First-principles data

PET-OMAD-S (machine-learned potential) predicts that InGa3N3Sb (space group P3m1) has a mean atomic volume of 16.0 Å³/atom.